First-principles data

When a sheet of SnGeSb4Se8 is calculated with DFT-PBEsol, the ⟨dNN⟩ is 2.766 Å, the vertical distance between the top and bottom atoms is 10.45 Å, the a-axis length is 3.994 Å, the unit-cell parameter b is 6.921 Å and the mean separation ⟨d⟩ between antimony and its 6 closest neighbors is 2.879 Å.
We ran DFT-PBEsol on BaPbTi₂O₆ (space group P4/mmm, tetragonal) and found that its V/N is 12.4 Å3/atom.